First-principles data

1. Cs2KNa2ReO6 in C2/m: r²SCAN effective mass of holes in a direction inclined at 5° to [101] 3.3 m0, hole effective mass along [010] 7.8 m0, effective mass of holes in a direction inclined at 14° to [10−1] 39 m0
2. hexagonal WSeS in #187: r2SCAN+rVV10 shifted to the HSE06 gap n<sub>∞</sub> 3.41, ε<sub>∞</sub> 11.6, RI at 589 nm 4.13, long-wavelength Δn 0.697, birefringence at 589 nm 1.373, direct-transition absorption onset at α = 1 × 10⁴ cm⁻¹ 1.99 eV
3. tetragonal Ca-Au-Zn compound Ca<sub>5</sub>Au<sub>2</sub>Zn in #140: r²SCAN ρλ product along the least favorable axis 24.1 ×10⁻¹⁶ Ω m²
4. hexagonal KHgSb (potassium mercury antimonide) in #194: r2SCAN+rVV10 orbital-resolved DOS at E<sub>F</sub> for Hg 5d (eV⁻¹ per Hg atom) 0.006, orbital-resolved DOS at E<sub>F</sub> for Sb 5s (eV⁻¹ per Sb atom) 0.00, orbital-resolved DOS at E<sub>F</sub> for Sb 5p (eV⁻¹ per Sb atom) 0.074